Computed values

La2NbAsO8 (space group I-4m2); HISS; transverse sound velocity vt of the polycrystalline aggregate: 2.738 km/s; Debye temperature from elastic wave velocities: 367.1 K
CaScGe2 (space group Amm2); AM05; E_form: -0.69 eV/atom